Simulation summary

NiAs-type barium oxide, (11$\bar{2}$0) facet, 11.2 Å slab by r²SCAN -> IP 2.06 eV [experiment: BaO (Fm-3m): ionisation energy = 5 eV (photoemission threshold)]